Computed values

| compound | symmetry | case | method | remark | result |
|---|---|---|---|---|---|
| tantalum vanadium oxide TaVO5 | Cm, No. 8 | - | GGA-PBEsol | - | crystallographic density Dx 5.745 g/cm^3; nearest-neighbor distance averaged over all atoms 1.791 Å; length of lattice vector a 12.38 Å; unit-cell parameter b 3.736 Å; c-axis length 3.899 Å; β (conventional cell) 90.78 ° |
| tantalum niobium nitride TaNbN2 | P3m1, No. 156 | - | LDA | doubtful: it includes the strain energy of another functional's geometry | heat of formation -1.09 eV per atom |
| MnCoSb2As2 | Pm, No. 6 | at p = 12 GPa | GGA-PBEsol | - | magnetization M 0.10 Bohr magnetons per atom |
| Ni3Al intermetallic | P6_3/mmc, No. 194 | - | GGA-PBEsol | - | cell volume per atom 10.9 Å^3/atom |